DFT results

Ni2Al3 (space group P-3m1), randomly placed interstitial O atoms, 6.0 per 100 lattice sites, begun near sites of Ni, with those atoms pushed between the sites instead
functional: DFT-PBEsol
remark: not fully relaxed
typical O–O nearest-neighbor distance: 3.70 Å
typical nearest-neighbor distance from O to Ni: 3.15 Å
typical nearest-neighbor distance from O to Al: 1.85 Å
typical Ni–Ni nearest-neighbor distance: 2.71 Å
typical nearest-neighbor distance from Ni to Al: 2.41 Å
typical Al–Al nearest-neighbor distance: 2.71 Å